Calculated properties

Within HSE12, β-oxygen (O) (remark: doubtful) is found to have an average electron effective mass of 2.82 m_0.
Co5Ru4Ni in #156 was studied in MACE-MPA-0 (machine-learned potential), where its modulus of rigidity (Hill average) equals 116.5 GPa, its Young's modulus E in the Hill approximation equals 296.7 GPa, its c11 equals 400.5 GPa, its c12 equals 153.2 GPa, its c13 equals 115.1 GPa and its c33 equals 401.0 GPa.